DFT results

compound; space group; case; theory; remark; formation enthalpy [eV]
tetragonal Ni2LiP2; I4/mmm, No. 139; neutral P monovacancy, relative to the pure elements, supercell of 25 atoms; r²SCAN+rVV10; -; 2.74
tetragonal ZnPt2Sc; I4/mmm, No. 139; neutral Pt-on-Zn antisite defect, relative to the pure elements, supercell of 32 atoms; DFT-PBEsol; -; -0.16
hexagonal MoTiW2Te8; P-6m2, No. 187; neutral Te self-interstitial, relative to the pure elements, supercell of 36 atoms; rev-vdW-DF2; doubtful: it includes the strain energy of another functional's geometry; 2.36
tetragonal Pt9VSc2; P4/mmm, No. 123; neutral C at an interstitial site, relative to the pure elements, supercell of 24 atoms; DFT-PBEsol; -; 2.16
tetragonal GeSi4; I-4m2, No. 119; neutral Si monovacancy (site 2 of 5), supercell of 50 atoms, under silicon-rich conditions; AM05; doubtful: it includes the strain energy of another functional's geometry; 3.69
tetragonal SnCuAg2; P4/mmm, No. 123; neutral Cu-on-Sn antisite defect, relative to the pure elements, supercell of 32 atoms; TM; doubtful: it includes the strain energy of another functional's geometry; 0.78
trigonal Ga6In2Se7S; P3m1, No. 156; neutral Se monovacancy (site 6 of 7), relative to the pure elements, supercell of 48 atoms; PET-OMat-S+D3(BJ) (machine-learned potential); -; 2.84
AgCuAl4; P3m1; neutral Al-on-Cu antisite, 24-atom cell, from the pure elements; DFT (LDA); doubtful: it includes the strain energy of another functional's geometry; -0.45
rhombohedral Ga4BAs5; R3m, No. 160; neutral Ga monovacancy (site 3 of 4), relative to the pure elements, supercell of 70 atoms; DFT-r2SCAN; -; 3.30
PtPd3Ni4Si8; Pm; neutral Pd vacancy (site 1 of 3), 32-atom cell, from the pure elements; OFR2; doubtful: it includes the strain energy of another functional's geometry; 2.35
MgYAu2; P4/mmm; neutral Au vacancy, 32-atom cell, from the pure elements; DFT-HSE06; doubtful: it includes the strain energy of another functional's geometry; 1.57
rhombohedral ZnCd3STe3; R3m, No. 160; neutral Cd-on-Zn antisite defect, relative to the pure elements, supercell of 32 atoms; DFT-r2SCAN; -; 0.00
orthorhombic RuV12Ge3; Pmmm, No. 47; neutral Ge-on-vanadium antisite defect (site 1 of 5), relative to the pure elements, supercell of 32 atoms; SevenNet-0 (machine-learned potential); -; 0.20
orthorhombic Al3PtRu2; Cmmm, No. 65; neutral Ru monovacancy, relative to the pure elements, supercell of 24 atoms; SOGGA; doubtful: it includes the strain energy of another functional's geometry; 2.15
Sc3IrGa3; C2/m; neutral Sc vacancy (9-fold site), 42-atom cell, from the pure elements; PET-MAD-S 1.6 (machine-learned potential); -; 3.45
orthorhombic Ga3Zn3Zr2; Pmmm, No. 47; neutral Ga monovacancy (next to 2 Ga, 6 Zn and 4 Zr), relative to the pure elements, supercell of 32 atoms; DFT-HSE06; doubtful: it includes the strain energy of another functional's geometry; 2.25